{"formula": "Pb2HfTaO6", "sg": "Fm-3m", "xc": "MACE-MPA-0 (machine-learned potential)", "volume [Å³ per atom]": 14}
{"formula": "6H-SiC", "sg": "P63mc", "case": "biaxial ε_∥ = +1.6%, (0001) plane", "xc": "GGA-PBEsol", "calculated smallest direct gap [eV]": 3.024, "lab value": "unstrained SiC (3C, F-43m): smallest direct gap = 6.0 eV (298 K)"}
{"formula": "TiMo2ReTe8", "sg": "P-6m2", "case": "4 GPa", "xc": "rev-vdW-DF2", "lattice constant a [Å]": 3.539, "lattice constant c [Å]": 26.49, "density [g/cm³]": 8.361, "mean distance to the nearest neighbour [Å]": 2.719, "shortest distance from Mo to its first shell of neighbours [Å]": 2.722, "longest distance from Mo to its first shell of neighbours [Å]": 2.731}
{"formula": "ordered HfSn0.5Si0.5O4", "sg": "Imm2", "xc": "r²SCAN", "density [g/cm³]": 7.874, "mean distance to the nearest neighbour [Å]": 1.911, "lattice constant a [Å]": 6.568, "lattice constant b [Å]": 6.574, "lattice constant c [Å]": 12.34}